Within r2SCAN meta-GGA, Ca3In2Ge3O12 in Ia-3d is found to have an incompressibility of 130 GPa.